Calculated properties

Formula & Case & Method & Remark & log stability constant (log₁₀ K) at 25 °C \\
\hline
aqueous-phase ligand substitution step [Fe(H2O)6]²⁺ + C3H4N2 ⇄ [Fe(C3H4N2)(H2O)5]²⁺ + H2O & ligand, in any protonation state: imidazole & ωB97M-V/C-PCM//B3LYP-D4 with no outer waters & the same calculation in ωB97M-V/SMD missed its lab check & 4.6 \\
complexation equilibrium [GaF(H2O)5]²⁺ + F⁻ ⇌ [GaF2(H2O)4]⁺ + H2O in water & - & ωB97M-V/C-PCM//B3LYP-D4 with no outer waters & the same calculation in ωB97M-V/SMD missed its lab check & 28.4 \\